Calculated properties

WNbS2Se2 in P3m1, neutral Se vacancy (next to 3 Nb), 24-atom cell by GFN1-xTB (tight binding) -> DOS within ~0.4 eV of EF 0.485 states/eV per atom
tetragonal GaTh2 in I4/mcm by DFT-r2SCAN -> DOS within ~0.4 eV of EF 0.983 states/eV per atom
trigonal TiHf5N6 in P-3m1, C-on-N substitution (site 2 of 3), dopant: C, 16.7% by DFT-r2SCAN -> DOS within ~0.4 eV of EF 0.290 states/eV per atom
delafossite CoPdO2, neutral vacant O site, periodic cell with 28 atoms by DFT-r2SCAN -> DOS within ~0.4 eV of EF 0.219 states/eV per atom
tetragonal Fe2BaPAs in I4mm by DFT-PBEsol -> DOS within ~0.4 eV of EF 0.708 states/eV per atom
NbWMo in P3m1, neutral Mo-on-Nb antisite, 27-atom cell by DFT-r2SCAN -> DOS within ~0.4 eV of EF 0.453 states/eV per atom
NbSSe, Bi-on-Nb substitution in a sheet, dopant: Bi, 14.3% by GFN1-xTB (tight binding) -> DOS within ~0.4 eV of EF 0.831 states/eV per atom
Sn2HfTe4SSe, isolated sheet by DFT-r2SCAN -> DOS within ~0.4 eV of EF 0.252 states/eV per atom
6R-calcium disilicide, Sr-on-Ca substitution, 1 out of 8 by DFT-PBE -> DOS within ~0.4 eV of EF 0.179 states/eV per atom
orthorhombic NiYC2 in Amm2 by DFT-r2SCAN -> DOS within ~0.4 eV of EF 0.286 states/eV per atom
trigonal SnNbHfS6 in P3m1, Zr-on-Hf substitution, 1 out of 4 by r2SCAN+rVV10+SOC -> DOS within ~0.4 eV of EF 0.243 states/eV per atom
trigonal Nb2Se3Te in P3m1, neutral Te antisite on the Se site (site 1 of 3), 24-atom supercell at +1% (0001) epitaxial strain by optB88-vdW -> DOS within ~0.4 eV of EF 0.672 states/eV per atom